Simulation summary

[DFT-PBE] BCrSi in Cmcm: ΔE_f = -0.3 eV per atom
[r²SCAN+rVV10] OSe2U2 in Pnma: ΔE_f = -2.2 eV per atom
[r²SCAN+rVV10] Ta2VS6 in Cm: ΔE_f = -1.2 eV per atom
[DFT-r2SCAN] B2Be3Si in I-42d: ΔE_f = -0.1 eV per atom